Formula; Symmetry; System; Method; Remark; Result
NiF₃; #221; at the lattice parameters of TiF₃; PBEsol; -; computed VBM–CBM gap 0.0 eV
Al₃NiPt₄; #139; -; EAM (force field); doubtful: it relaxed to a cell whose proportions differ from the given one's by over 8%; incompressibility 206 GPa
La₂NCl; #166; at the lattice parameters of La₂CCl; r²SCAN; -; "mean nearest-neighbour (NN) spacing 2.759 Å; average distance from the N site to its 6 nearest neighbors 2.607 Å"
ZrS₂; #186; under uniaxial strain of +1.2% in the [0001] direction; rev-vdW-DF2; -; "total energy per atom referenced to zero strain 0.310 meV/atom; stress along the uniaxial loading direction (positive for tension) 0.369 GPa"
Ru₅Cu₃; #187; -; PBEsol; -; "DOS near EF (about ±0.2 eV) 0.701 states/eV per atom; Hill shear modulus 122.5 GPa; E_Hill 316.6 GPa; elastic constant C11 471.8 GPa; elastic constant C12 176.8 GPa; elastic constant C13 145.2 GPa"
In5P2As3; I-4m2; -; r²SCAN; without LO-TO splitting; highest phonon wavenumber at q = 0 (without LO–TO splitting) 319 1/cm
VMnAl₂; #216; -; PBEsol; -; volume 13 Å³ per atom
VAlO₃; #148; -; PBEsol; -; computed VBM–CBM gap 0.0 eV
AlBP2; P3m1; +1% uniaxial strain along [1-100]; r2SCAN+D3(BJ); -; computed direct band gap 1.484 eV
Pb₅Se₄Te; #166; under biaxial strain of -2% in the (0001) plane; HISS+SOC; -; computed VBM–CBM gap 0.0 eV
WTi2Pt; P4/mmm; -; PET-OMAD-S (machine-learned potential); -; "Hill shear modulus 70.60 GPa; E_Hill 188.7 GPa; elastic constant C11 285.6 GPa; elastic constant C12 136.0 GPa; elastic constant C13 159.7 GPa; elastic constant C33 247.7 GPa"
ZrZnAg; #129; -; HSE06; -; lowest Γ-point phonon frequency excluding acoustic modes (imaginary reported as negative) 82.45 1/cm